Compound	Symmetry	System	Theory	Remark	Result
Sc4RhCo2Zn	R-3m, rhombohedral	-	r2SCAN meta-GGA	doubtful: a missing or small moment may come from starting with too little spin, or none	DOS within ~0.2 eV of EF 0.476 states/eV per atom
A15 Cr3Ir	-	under 5 GPa	DFT-LDA	-	DOS within ~0.2 eV of EF 1.401 states/eV per atom
CsCl-type RuGa	-	(001) in-plane biaxial strain of +1.5%	SCAN	-	DOS within ~0.2 eV of EF 0.819 states/eV per atom; mean magnitude of the group velocity on the Fermi surface 5.211 10⁵ m/s; energy relative to the unstrained structure 6.439 meV atom⁻¹; average in-plane normal stress (+ tensile, − compressive) 5.080 GPa
Ta2Re4W	C2/m, monoclinic	-	optB86b-vdW	-	DOS within ~0.2 eV of EF 0.696 states/eV per atom
A15 V3Co	-	(110) in-plane biaxial strain of +2%	r2SCAN meta-GGA	-	DOS within ~0.2 eV of EF 0.680 states/eV per atom; energy relative to the unstrained structure 11.91 meV atom⁻¹; average in-plane normal stress (+ tensile, − compressive) 7.500 GPa
beta-ZrSi	Cmcm	-1% uniaxial strain along [001]	DFT (PBEsol)	-	DOS within ~0.2 eV of EF 0.265 states/eV per atom; mean magnitude of the group velocity on the Fermi surface 4.983 10⁵ m/s; energy relative to the unstrained structure 0.996 meV atom⁻¹; σ_uniaxial (tensile > 0) -1.966 GPa
MnRhP	P-62m, hexagonal	-	optB88-vdW	-	DOS within ~0.2 eV of EF 0.450 states/eV per atom; spin polarization around the Fermi energy -61.77 %; largest atomic spin magnetic moment 3.137 μ_B
ZrMnGe	I4/mmm	+1.5% uniaxial strain along [001]	DFT (PBEsol)	-	DOS within ~0.2 eV of EF 0.728 states/eV per atom; spin polarization around the Fermi energy 25.28 %; largest atomic spin magnetic moment 1.974 μ_B; E_MCA (positive: easy axis, negative: easy plane) 0.119 meV atom⁻¹; E_MCA/V (easy axis positive) 1.191 MJ/m³; element-resolved orbital moment for the most magnetic element 0.014 μ_B
SnAu	R-3m	-	DFT-LDA	-	DOS within ~0.2 eV of EF 0.414 states/eV per atom; mean magnitude of the group velocity on the Fermi surface 13.45 10⁵ m/s
Ba6CdBiSb	P-6, hexagonal	-	vdW-DF	-	DOS within ~0.2 eV of EF 0.509 states/eV per atom
CuAuNiSn2	P3m1, trigonal	-	DFT-LDA	-	DOS within ~0.2 eV of EF 0.302 states/eV per atom; VRH shear modulus G 38.84 GPa; aggregate Young's modulus Y (VRH) 105.8 GPa; C11 179.3 GPa; C12 113.0 GPa; C13 83.17 GPa
Co2Ni7	P-31m, trigonal	-	DFT (PBEsol)	-	DOS within ~0.2 eV of EF 1.254 states/eV per atom; spin polarization around the Fermi energy -74.90 %; largest atomic spin magnetic moment 1.676 μ_B
HfNiGa	P-62m	+3% uniaxial strain along [0001]	DFT (PBEsol)	-	DOS within ~0.2 eV of EF 0.429 states/eV per atom
Ni2Se3	R-3, rhombohedral	-	HSE06 hybrid DFT	-	DOS within ~0.2 eV of EF 0.322 states/eV per atom
Zr3NbTi2Ge4	Amm2, orthorhombic	(100) in-plane biaxial strain of -0.8%	r2SCAN-L	-	DOS within ~0.2 eV of EF 0.823 states/eV per atom
PdPtSi2	Pmc21	-	r2SCAN meta-GGA	-	DOS within ~0.2 eV of EF 0.232 states/eV per atom; VRH shear modulus G 75.60 GPa; aggregate Young's modulus Y (VRH) 198.3 GPa; Hill-averaged Poisson ratio 0.312; longitudinal sound speed in the polycrystalline material 5.270 km/s; polycrystalline shear wave velocity 2.757 km/s
CoPdAs	F-43m, cubic	-	TASK	-	DOS within ~0.2 eV of EF 0.788 states/eV per atom; mean magnitude of the group velocity on the Fermi surface 3.352 10⁵ m/s
W2Co2NiRh	C2	+0.8% biaxial strain in the (001) plane	r2SCAN meta-GGA	-	DOS within ~0.2 eV of EF 0.955 states/eV per atom; energy relative to the unstrained structure 2.773 meV atom⁻¹; average in-plane normal stress (+ tensile, − compressive) 4.268 GPa
Mg4ZrAg5	P4/mmm, tetragonal	(110) in-plane biaxial strain of -0.5%	r2SCAN meta-GGA	-	DOS within ~0.2 eV of EF 0.458 states/eV per atom; energy relative to the unstrained structure 0.500 meV atom⁻¹; average in-plane normal stress (+ tensile, − compressive) -0.753 GPa
SrP	P63/mmc	started as wurtzite	DFT-LDA	-	DOS within ~0.2 eV of EF 1.689 states/eV per atom; mean magnitude of the group velocity on the Fermi surface 1.823 10⁵ m/s
PdPbI6	R-3m, rhombohedral	(0001) in-plane biaxial strain of +1.5%	r2SCAN-L	doubtful: the average over energy may be far from the value at the Fermi level itself, and can even change the other way	DOS within ~0.2 eV of EF 0.508 states/eV per atom
Ti3Mo4	I4/mmm, tetragonal	(001) in-plane biaxial strain of +1.6%	vdW-DF	-	DOS within ~0.2 eV of EF 1.128 states/eV per atom
Ti2S	P63/mmc	-	GFN1-xTB (tight binding)	-	DOS within ~0.2 eV of EF 2.939 states/eV per atom; VRH shear modulus G 42.62 GPa; aggregate Young's modulus Y (VRH) 109.4 GPa; C11 101.2 GPa; C12 46.43 GPa; C13 96.43 GPa
VMnFeIn	F-43m, cubic	-	MS-PBEl	doubtful	DOS within ~0.2 eV of EF 0.904 states/eV per atom; mean magnitude of the group velocity on the Fermi surface 2.242 10⁵ m/s; spin polarization around the Fermi energy -40.42 %; largest atomic spin magnetic moment 3.599 μ_B
Pt2TeSe	P4/mmm, tetragonal	-	MVS	-	DOS within ~0.2 eV of EF 0.460 states/eV per atom; mean magnitude of the group velocity on the Fermi surface 11.28 10⁵ m/s
PbRhF6	R-3m	-	PBEsol+SOC	-	DOS within ~0.2 eV of EF 0.638 states/eV per atom; largest atomic spin magnetic moment 0.600 μ_B; magnitude of the largest atomic orbital magnetic moment 0.358 μ_B
HfTiBr6	P-31m, trigonal	(11-20) in-plane biaxial strain of +4.5%	rev-vdW-DF2	-	DOS within ~0.2 eV of EF 0.651 states/eV per atom; spin polarization around the Fermi energy 78.71 %
MgZnGaAl2	I4mm, tetragonal	-	rMS-RPBEl	-	DOS within ~0.2 eV of EF 0.239 states/eV per atom
Mo2CrN	P63/mmc	-	DFT (PBEsol)	-	DOS within ~0.2 eV of EF 1.067 states/eV per atom; spin polarization around the Fermi energy -12.23 %; largest atomic spin magnetic moment 1.000 μ_B
NiCu5	Cmmm, orthorhombic	under 5 GPa	HISS	-	DOS within ~0.2 eV of EF 0.214 states/eV per atom
Gd2C	R-3m	-3% uniaxial strain along [0001]	PBEsol+U	-	DOS within ~0.2 eV of EF 0.554 states/eV per atom; mean magnitude of the group velocity on the Fermi surface 3.216 10⁵ m/s; spin polarization around the Fermi energy -12.42 %; largest atomic spin magnetic moment 7.071 μ_B
Au2SnSb	P-6m2, hexagonal	-	r2SCAN meta-GGA	-	DOS within ~0.2 eV of EF 0.406 states/eV per atom